- melt-quenched amorphous InGaZnO4 (quench rate 3 K/ps), O atom (bonded to 1 Ga and 2 Zn; to 1 In, 1 Ga and 2 Zn without the defect; 2.79 Å from the defect) at interstitial H (charge -1; as H on metal; nearest metals Ga at 1.6 Å, Zn at 2.0 Å, Ga at 2.7 Å, Ga at 2.8 Å and Zn at 3.0 Å): HSE06 on r2SCAN geometries (remark: such values missed their lab check; a learned potential made the glass; usually not the lowest form at this charge) ¹⁷O quadrupolar coupling constant C_Q 3.67 MHz